Computed values

Ir(CH2CHCH2)(CH2CCH2) adsorbed on Si-terminated IrSi(011) (axes b < a < c) by rev-vdW-DF2 → minimum bond length from adsorbed-species iridium to surface silicon 2.40 angstrom, nearest-neighbour distance from adsorbate Ir to surface Ir 2.72 angstrom, minimum bond length from adsorbed-species carbon to surface silicon 1.91 angstrom, minimum bond length from adsorbed-species carbon to surface iridium 2.16 angstrom, longest iridium-carbon bond length in the adsorbate 2.19 angstrom, d_max(C-C) within the adsorbate 1.53 angstrom